Calculated properties

[r2SCAN+rVV10] Al2SiO5 in non-crystalline form, one Kr atom, at one cell's bottleneck, in a ring of 3 Al, 4 Si and 7 O atoms, centred 0.95 Å from the nearest atom of the undisturbed glass, closest contact Kr to Al 2.56 Å (remark: not checked against measurements; a learned potential made the glass; bonds of the glass change): barrier to permeation (highest point of the easiest path through the glass, relative to the free gas) = 3.31 eV, barrier to diffusion (highest point of the easiest path through the glass, relative to the lowest site) = 3.53 eV, zero-point correction to the barrier to permeation = 0.02 eV
[LAK ΔSCF on r2SCAN geometries] indium gallium oxide (amorphous, 1 In per 5 Ga), O atom (neighbours Ga at 1.83 Å (which has 3 O), Ga at 1.87 Å (4 O), In at 2.22 Å (5 O); 2.12 Å from the defect) at an O vacancy holding one H (charge +1; as H on metal; the missing O was bonded to 1 In and 2 Ga; nearest metals Ga at 1.6 Å, Ga at 2.0 Å, In at 2.5 Å, Ga at 3.3 Å and Ga at 3.6 Å) (remark: not checked against measurements; a learned potential made the glass; without the cell's charged background, about 0.2 eV higher per unit of positive charge): core-level O 1s binding-energy shift (relative to its element's mean in the defect-free film) = 0.29 eV
[HSE06 ΔSCF on r2SCAN+rVV10 geometries] bare Si0.5Ge0.5(100), with buckled dimers (p(2×2)), surface Ge atom (bonded to 2 Si and Ge, and to Si of the adsorbate; 0.5 Å below the adsorbate-free surface's top heavy atom) beside reacted Si2Cl6 (split into Cl5Si2 (on Ge) and Cl (on Si)), coverage 0.82 per nm² (remark: its lab check passed, but had no case like this; one random arrangement of the alloy; a 3p hole stands in for the 3d one; other products may be lower): core-level Ge 3d5/2 binding energy (from the vacuum level of the adsorbate-free surface, calibrated to one measured line) = 34.24 eV, core-level Ge 3d5/2 binding-energy shift (relative to the substrate's own line) = 0.30 eV
[DFT-LDA] polar orthorhombic (Pca21) Hf0.5Zr0.5O2 with Ba on 3.12% of the cation sites and compensating vacancies on 1.56% of the O sites, (001) thin film, in-plane biaxial strain +2%, one Zr16Hf15BaO63 quasirandom supercell, homogeneous ferroelectric switching along the Pbcm path in which O²⁻ penetrates the cation planes (remark: the same calculation in r2SCAN+rVV10 missed its lab check; real films switch at far lower fields): intrinsic coercive field from the path's steepest slope (forward) = 15.7 MV/cm, intrinsic coercive field from the path's steepest slope (backward) = 15.8 MV/cm